Hg3Mg2SbTe6Zn2 [P1, No. 1], pair arrangement: intermediate | optB88-vdW | theoretical energy separation between the highest filled and lowest empty states 0.000 eV
GeN8Y6Zn [P-42m, No. 111], neutral Ge self-interstitial (Ge_i), 32-site supercell | LC-ωPBE | theoretical energy separation between the highest filled and lowest empty states 5.402 eV